DFT results

crystal	space group	functional	remark	result	experiment
hexagonal LaLuO3	P63/mmc, hexagonal	r2SCAN+rVV10	-	calculated smallest direct gap 3.629 eV	LaLuO3 (perovskite, Pnma): optical gap 5.6 eV
orthorhombic Lu2Mn3NiGa4	C222, orthorhombic	MACE-MPA-0 (machine-learned potential)	not the ground state; without LO-TO splitting	highest zone-center phonon 241 cm⁻¹	-
theta-Al2O3	-	evGW0@r2SCAN	-	calculated band gap 7.8 eV	band gap 7.4 eV (θ)
tetragonal SrMgPd2Zn	I-4m2, tetragonal	r2SCAN+SOC	-	formation energy -0.6 eV per atom	-
monoclinic NiAl7	C2/m, monoclinic	HISS+SOC	-	calculated band gap 0.0 eV	-
monoclinic MgCu2InGaS5	Cm, monoclinic	M06-2X	-	calculated band gap 4.4 eV	-
monoclinic Bi2InSe4Cl	C2/m, monoclinic	PET-MAD-S 1.6 (machine-learned potential)	doubtful: it relaxed to a cell whose proportions differ from the given one's by over 8%	shear modulus (Hill average) 14.92 GPa; Young's modulus (Hill average) 37.29 GPa; Poisson's ratio (Hill average) 0.249; longitudinal speed of sound in a polycrystal 2.590 km/s; transverse speed of sound in a polycrystal 1.496 km/s; elastic Debye temperature 163.8 K	-
trigonal Li2AlO2F	P-3m1, trigonal	PBEsol	without LO-TO splitting	highest zone-center phonon 766 cm⁻¹	-
monoclinic Mo3S5Te	Cm, monoclinic	mBEEF	-	calculated band gap 0.9 eV	-
Tc2As3P5	P1	HSE06	-	electron effective mass 0.52 electron masses	-
La3InS6	R3	r2SCAN	-	formation energy -2.0 eV per atom	-
Ca2PtNiGe2	P-4m2	MS-B86bl	-	density of states within about 0.2 eV of the Fermi level 0.693 states/eV per atom	-
GaAl2P3	I-4m2	SOGGA11-X	doubtful: the pseudopotential, basis or grid may have caused an error	calculated band gap 4.0 eV	-
cubic MgPbF6	Fm-3m, cubic	DD-r2SCANH	-	calculated smallest direct gap 9.166 eV	-
Zr3ON	R32	HSE06	-	density of states within about 0.2 eV of the Fermi level 0.328 states/eV per atom	-
tetragonal Ba6ZrSe6S2	I4/mmm, tetragonal	PET-OMAD-S+D3(BJ) (machine-learned potential)	-	shear modulus (Hill average) 22.66 GPa; Young's modulus (Hill average) 57.76 GPa; highest zone-centre vibration of the computed cell 242.0 cm⁻¹; energy of mixing from Ba6ZrS8 and Ba6ZrSe8 in the Fm-3m structure 8.612 meV/atom; Poisson's ratio (Hill average) 0.275; longitudinal speed of sound in a polycrystal 3.898 km/s	-